First-principles data

| compound | functional | remark | free energy of adsorption with harmonic vibrational contributions at 200 °C and 10 Pa [eV] | free energy of adsorption with harmonic vibrational contributions at 300 °C and 10 Pa [eV] | free energy of adsorption with harmonic vibrational contributions at 400 °C and 10 Pa [eV] |
|---|---|---|---|---|---|
| CH3Cl adsorbed on Al-terminated NiAl(100) | optB88-vdW//rev-vdW-DF2 | the same calculation in rev-vdW-DF2 missed its lab check on binding energies | 0.56 | 0.77 | 0.98 |
| Ru(CO)₄ adsorbed on the Al/Ru-terminated RuAl(110) surface | rev-vdW-DF2 | this method missed its lab check on binding energies; a bond is so stretched that an adsorbate may be little more than its pieces; a ligand is bound by another atom than usual | -3.72 | -3.38 | -3.04 |
| AlH2(N(CH3)2) adsorbed on Al/Cu-terminated η2-CuAl(001) (axes b < c < a) | RPBE//rev-vdW-DF2 | the same calculation in rev-vdW-DF2 missed its lab check on binding energies | -0.18 | 0.10 | 0.38 |
| Ti(N(CH3)2)2Cl2 adsorbed on Si-terminated C49-TiSi2(021) (axes a < c < b) | r2SCAN+rVV10//rev-vdW-DF2 | the same calculation in rev-vdW-DF2 missed its lab check on binding energies; some starts fell apart, so it may be short-lived | -0.18 | 0.16 | 0.50 |
| Al(CH3)2Cp adsorbed on Al/Cu-terminated θ-CuAl2(101) | optB88-vdW//rev-vdW-DF2 | the same calculation in rev-vdW-DF2 missed its lab check on binding energies | 0.06 | 0.33 | 0.61 |